Calculations on Y6C2N (C2/m, no. 12) with r2SCAN+rVV10 yield a total magnetic moment per atom of 0.1 μB per atom.
With r2SCAN+rVV10 with HSE06 band edges, we obtain for I41/a CaMoO4(001) on C2/c GdNbO4(010) (remark: 4f levels left out) a barrier height for holes going from CaMoO4 to GdNbO4 of -0.430 eV and a barrier height for electrons going from GdNbO4 to CaMoO4 of -0.798 eV.
With r2SCAN+rVV10 with HSE06 band edges, we obtain for ZnRh2O4 (110) deposited on cubic HfO2 (110) a barrier height for holes going from ZnRh2O4 to HfO2 of 1.92 eV and a barrier height for electrons going from HfO2 to ZnRh2O4 of -0.575 eV.
With HSE06 + SOC, we obtain for CdTe/MgSeTe (Te content 68.75%) grown on CdTe(001) a barrier height for electrons going from CdTe to MgSe0.3125Te0.6875 of 0.769 eV, a barrier height for holes going from CdTe to MgSe0.3125Te0.6875 of 0.610 eV, a calculated energy gap of CdTe of 1.27 eV and a calculated energy gap of MgSe0.3125Te0.6875 of 2.65 eV.
Calculations on Ti4La3O12 (Im-3, no. 204) with DFT-r2SCAN yield a formation enthalpy of -3.6 eV/atom.
Calculations on MgS/MgS0.25Se0.75 on GaAs(110) with HSE06 + SOC yield a barrier height for electrons going from MgS to MgS0.25Se0.75 of -0.0985 eV, a barrier height for holes going from MgS to MgS0.25Se0.75 of -0.863 eV, a calculated energy gap of MgS of 4.53 eV and a calculated energy gap of MgS0.25Se0.75 of 3.57 eV.
With r2SCAN+rVV10, we obtain for HfC (100) on a β-W (100) substrate, fit 2 an interfacial work of separation of 3.66 J/m2, a shortest interatomic distance across the interface of 2.06 angstrom and a work function of HfC minus that of W of -0.843 eV.
Calculations on P63mc AlN(10-10) on P42/mnm SnO2(100), fit 2 with r2SCAN+rVV10 yield an interfacial work of separation of 1.93 J/m2, a shortest interatomic distance across the interface of 1.72 angstrom and an interface dipole Δ of -0.677 eV.
With r2SCAN+rVV10, we obtain for hexagonal MoS2 (0001) on a BaZnF4 (010) substrate an interfacial work of separation of 0.310 J/m2, a shortest interatomic distance across the interface of 2.94 angstrom and an interface dipole Δ of 0.00530 eV.
With r2SCAN+rVV10, we obtain for P21/m Ta2Se3(10-1) on Fm-3m Li2Se(110) (remark: this method failed a lab check: work of separation) an interfacial work of separation of 0.326 J/m2.
With HSE06 + SOC, we obtain for Ge/ZnMgS (Zn content 12.5%) grown on GaAs(110) (remark: this method failed a lab check: barrier for electrons) a barrier height for electrons going from Ge to Zn0.125Mg0.875S of 0.437 eV.
Calculations on SrTiO3 (100) on a Ba3TiS5 (001) substrate with r2SCAN+rVV10 yield an interfacial work of separation of 1.12 J/m2, a shortest interatomic distance across the interface of 2.21 angstrom and an interface dipole Δ of 0.706 eV.